formula & symmetry & case & theory & E$_{vac}$ − E$_{F}$ [eV] \\
\hline
RhCu3Ga3 & P63/m & (0001) surface, 8.2 Å film & DFT-PBEsol & 4.70 \\